Calculated properties

compound & space group & system & method & remark & result \\
\hline
monoclinic In3Se2S & Cm & nanosheet, 1L nanosheet & PBE0@PBE & - & calculated minimum direct band gap 3.161 eV \\
trigonal HfSnS4 & P-3m1 & P_S defect (next to 3 Hf), 1/16 substitution & PBE+D3(BJ) & doubtful & net magnetic moment of the simulation cell (spin only) 0.221 Bohr magnetons; maximum local spin moment 0.032 Bohr magnetons \\